Calculations on amorphous Si40Al30Y30 oxide with r2SCAN with HSE06's shift (remark: a learned potential made the glass) yield a calculated Tauc gap of 6.41 eV and a n at 633 nm of 1.712.

Calculations on amorphous 72.6SiO2-19.7B2O3-7.6Al2O3 (mol%) with r2SCAN with HSE06's shift (remark: a learned potential made the glass) yield a calculated Tauc gap of 7.60 eV and a n at 633 nm of 1.455.

With r2SCAN with HSE06's shift, we obtain for amorphous 75TiO2-25Bi2O3 (mol%) (remark: a learned potential made the glass) a calculated Tauc gap of 3.75 eV and a n at 633 nm of 2.407.

With r2SCAN with HSE06's shift, we obtain for a-Hf0.58Zr0.36Si0.06O0.8N0.8 (remark: a learned potential made the glass) a calculated Tauc gap of 3.26 eV and a n at 633 nm of 2.491.

With r2SCAN with HSE06's shift, we obtain for a-Al0.5Si0.5O1.453N0.198 (remark: a learned potential made the glass) a calculated Tauc gap of 5.82 eV and a n at 633 nm of 1.649.

Calculations on amorphous 27.4Ta2O5-36.9TiO2-29.3HfO2-6.4ZrO2 (mol%) with r2SCAN with HSE06's shift (remark: a learned potential made the glass) yield a calculated Tauc gap of 4.34 eV and a n at 633 nm of 2.182.

With r2SCAN with HSE06's shift, we obtain for amorphous Sb35Ge7Se58 (remark: a learned potential made the glass; this method failed a lab check: Tauc gap, between like materials) a calculated Tauc gap of 1.34 eV.

With r2SCAN with HSE06's shift, we obtain for amorphous Si50B45Al5 oxide (remark: a learned potential made the glass) a calculated Tauc gap of 8.05 eV and a n at 633 nm of 1.479.

Calculations on amorphous 45MgO-18.3B2O3-36.7SiO2 (mol%) with r2SCAN with HSE06's shift (remark: a learned potential made the glass) yield a calculated Tauc gap of 6.43 eV and a n at 633 nm of 1.558.

With r2SCAN with HSE06's shift, we obtain for amorphous 52.9ZnO-23.3GeO2-18WO3-5.8Al2O3 (mol%) (remark: a learned potential made the glass) a calculated Tauc gap of 4.07 eV and a n at 633 nm of 1.902.

With r2SCAN with HSE06's shift, we obtain for a-Ge15Te61S24 (remark: a learned potential made the glass; this method failed a lab check: Tauc gap, between like materials) a calculated Tauc gap of 0.714 eV.

With r2SCAN with HSE06's shift, we obtain for a-La–Hf–O–N (36.1 at.% La, 4 at.% Hf, 55.1 at.% O and 4.8 at.% N) (remark: a learned potential made the glass) a calculated Tauc gap of 3.50 eV and a n at 633 nm of 2.142.